DFT results

Crystal	Method	Result
tetragonal germanium dioxide (101)/SrGeTeO6(0001) interface	r²SCAN+rVV10	separation work 0.382 J/m^2; shortest distance across the interface 2.63 Å; interfacial dipole 0.932 eV
ruthenium(0001)/scandium trialuminide (111) interface, coincidence cell 2	r²SCAN+rVV10	separation work 4.34 J/m^2; shortest distance across the interface 2.43 Å; contact potential difference Φ(Ru) − Φ(ScAl3) 0.654 eV